First-principles data

amorphous Ga-Zn oxide (Ga:Zn = 1:1), O atom (neighbours Ga at 1.81 Å (which has 4 O), Zn at 1.91 Å (4 O), Zn at 1.91 Å (4 O)), defect-free, quenched sample 6, 1 eV broadening, energy scale calibrated to ZnO's measured peak | r2SCAN with a full core hole (remark: not checked against measurements; a learned potential made the glass) | absolute height of the 1st of 4 peaks in the oxygen K-edge absorption spectrum: 1.01 Mb | σ_peak (O K-edge, 2nd of 4 peaks): 0.77 Mb | σ_peak (O K-edge XAS, peak 3 of 4): 0.64 Mb | σ_peak (O K-edge, peak 4 of 4): 0.48 Mb
amorphous phase of In-Ga-Zn-O with 3:1:1 cation stoichiometry, O atom (neighbours Ga at 1.85 Å (which has 5 O), Ga at 1.95 Å (6 O), In at 2.16 Å (5 O)), defect-free, quenched sample 8, 1 eV broadening, energy scale calibrated to ZnO's measured peak | LAK with a full core hole on r2SCAN geometries (remark: not checked against measurements; a learned potential made the glass) | absolute height of the 1st of 4 peaks in the oxygen K-edge absorption spectrum: 0.98 Mb | σ_peak (O K-edge, 2nd of 4 peaks): 0.73 Mb | σ_peak (O K-edge XAS, peak 3 of 4): 0.60 Mb | σ_peak (O K-edge, peak 4 of 4): 0.64 Mb